Calculated properties

| Formula | Symmetry | Case | Method | σ_abs at the first N K-edge XAS peak (BSE) [Mb] |
|---|---|---|---|---|
| rhombohedral NH₃OF₄ | R3 | - | the Bethe-Salpeter equation for an X-ray absorption spectrum (on r2SCAN's bands) | 17.482 |
| monoclinic (NO₂)PF₆ | C2/m | - | the Bethe-Salpeter equation for an X-ray absorption spectrum (on r2SCAN's bands) | 14.85 |
| hexagonal NH₄F | P6₃mc | - | the Bethe-Salpeter equation for an X-ray absorption spectrum (on r2SCAN's bands) | 5.644 |
| triclinic (HF)₃(NF₃) | P1 | element: N | the Bethe-Salpeter equation for an X-ray absorption spectrum (on r2SCAN's bands) | 24.464 |